Calculated properties

formula & symmetry & case & method & remark & result \\
\hline
Hf2ZrNbO8 & No. 38 & under +1.5% shear between [001] and [010] & LDA & doubtful & near-Fermi-level density of states (DOS, window half-width ≈ 0.4 eV) 0.313 states/eV per atom \\
PZT 50/50 & No. 25 & (001) plane strained biaxially by -0.75% & SCAN & - & calculated Eg^dir 2.721 eV \\
TaNbRu5Co & Immm & -1.5% uniaxial strain along [100] & MACE-MPA-0 (machine-learned potential) & - & strain energy 2.951 meV per atom; uniaxial stress σ (positive in tension) -4.396 GPa \\
Pb2SnTiO6 & No. 225 & (001) plane strained biaxially by -2.25% & PBEsol & - & calculated Eg 2.4 eV \\
tantalum pentoxide & No. 65 & (001) plane strained biaxially by +1.6% & SCAN & doubtful & me* 0.42 m0 \\
HfTaNb2N4 & No. 12 & - & PBE & - & minimum first-shell coordination distance d_min of N 2.161 angstrom; maximum first-shell bond length around nitrogen 2.382 angstrom \\
MgAl3 & Cmmm & +1.5% biaxial strain in the (001) plane & PBEsol & - & cell parameter a 5.902 angstrom; lattice parameter b 8.285 angstrom; length of lattice vector c 2.904 angstrom; calculated density 2.461 g/cc; average nearest-neighbor distance 2.904 angstrom; minimum first-shell coordination distance d_min of Mg 2.904 angstrom \\
GeSb2Se2Te2 & No. 160 & uniaxial strain ε = -1% along [11-20] & rev-vdW-DF2 & - & strain energy 0.519 meV per atom; uniaxial stress σ (positive in tension) -0.568 GPa \\
Ge3C & P2/m & +1.2% biaxial strain in the (001) plane & r2SCAN & - & near-Fermi-level density of states (DOS, window half-width ≈ 0.2 eV) 0.134 states/eV per atom; strain energy 3.056 meV per atom; mean in-plane normal stress in the tension-positive convention 2.241 GPa \\
V2HfSi & No. 225 & - & PBEsol & doubtful & cell parameter a 6.128 angstrom; calculated density 8.905 g/cc; average nearest-neighbor distance 2.653 angstrom; minimum first-shell coordination distance d_min of V 2.653 angstrom; maximum first-shell bond length around vanadium 2.653 angstrom \\
Al8C3Ge3 & No. 12 & - & PBEsol & - & calculated density 3.510 g/cc; average nearest-neighbor distance 2.102 angstrom; cell parameter a 20.28 angstrom; lattice parameter b 3.267 angstrom; length of lattice vector c 6.849 angstrom; lattice angle β of the conventional cell 101.7 ° \\
Sr2Cu3InO7 & Pmmm & at 4 GPa & r2SCAN & - & atomic volume 12 Å³ per atom \\
manganese(II) iodide & - & freestanding sheet & HSE06 & - & maximum site-projected spin moment 4.644 μB \\
hafnium oxide & - & freestanding sheet & revPBE & - & harmonic average of the effective mass of holes over crystal directions 1.628 m0 \\
Al8As7Sb & No. 6 & - & r2SCAN & - & harmonic average of the effective mass of holes over crystal directions 0.329 m0 \\
Ga3PAsSb & Imm2 & - & PBE+D3 & doubtful: it includes the strain energy of another functional's geometry & enthalpy of formation -0.3 eV atom⁻¹ \\